Formula  Space group  Case  Method  Result
AlB₄O₆N  #186  -  r2SCAN  E_form -2.6 eV atom⁻¹
TiV2Al  P42/mmc  -  PBE  E_form -0.1 eV atom⁻¹
Cs₂SiH₂Br₄  #139  -  r2SCAN  r2SCAN high-frequency relative permittivity 2.74
GdAu3  Pmmn  -  r2SCAN  atomic volume 20 Å^3/atom
SrMn2O4  P-1  -  r2SCAN+U+rVV10  magnetic moment per atom 0.0 Bohr magnetons per atom
AlBeU  #12  -  r2SCAN  largest atomic magnetic moment 1.53 Bohr magnetons; J_s 0.00 T; magnitude of the spin polarization at the Fermi level 0.0 %; ferromagnetic stabilization energy relative to the lowest competing magnetic order -11 meV per magnetic atom
Fe₂Ca₂O₇  #227  -  r2SCAN+U  largest atomic magnetic moment 3.03 Bohr magnetons; J_s 0.57 T; magnitude of the spin polarization at the Fermi level 100 %; ferromagnetic stabilization energy relative to the lowest competing magnetic order 30 meV per magnetic atom
CrFe₂CoO₆  #146  -  r2SCAN+U  largest atomic magnetic moment 3.89 Bohr magnetons; J_s 0.36 T; ferromagnetic stabilization energy relative to the lowest competing magnetic order -137 meV per magnetic atom
KCdCl3  R-3m  -  HSE06  calculated direct band gap 4.81 eV
MnN  P63mc  -  r2SCAN  crystallographic density D_x 5.20 g/cm3; E_compound − E_competing phases 183 meV per atom; atomization energy per atom 4.41 eV atom⁻¹; total density of states (TDOS) at E_F 0.42 per eV per atom
HgMn₃B  #221  -  r2SCAN  calculated E_gap 0.0 eV
Zn₃Cs₂TeS₃  #12  -  HSE06  calculated E_gap 2.0 eV
Ga₂BaSiS₆  #1  -  r2SCAN+rVV10  E_form -1.2 eV atom⁻¹
PbGe₂O₆  #149  -  r2SCAN  shear modulus 101 GPa; E-modulus 261 GPa
NiCo₂FeZr₂Si₄  #115  -  r2SCAN  E_form -0.7 eV atom⁻¹
TcNiF₆  #102  -  r2SCAN  crystallographic density D_x 4.45 g/cm3; atomization energy per atom 4.38 eV atom⁻¹
orthorhombic silicon diphosphide  #62  -  the Wannier-Mott model (on r2SCAN's masses and permittivity)  Wannier–Mott exciton Rydberg energy Ry* 0.070 eV; a_exc (Wannier-Mott) 13.3 angstrom
titanium oxyfluoride  #127  -  r2SCAN+rVV10  bulk modulus B_0 76 GPa
Sr3Rh3C2  P-62m  no spin  r2SCAN  crystallographic density D_x 6.07 g/cm3; atomization energy per atom 4.61 eV atom⁻¹; total density of states (TDOS) at E_F 0.47 per eV per atom
Sn2(BO3)I  P321  -  HSE06  calculated E_gap 2.9 eV
IrRuEuAs₂  #129  -  r2SCAN  shear modulus 30 GPa; E-modulus 82 GPa
Cu₂LiPS₄  #121  -  HSE06  calculated E_gap 3.0 eV
TiLiF₄  #119  -  r2SCAN  largest atomic magnetic moment 0.69 Bohr magnetons; J_s 0.00 T; ferromagnetic stabilization energy relative to the lowest competing magnetic order -29 meV per magnetic atom
K2Pd3S4  Fmmm  -  HSE06  calculated E_gap 2.0 eV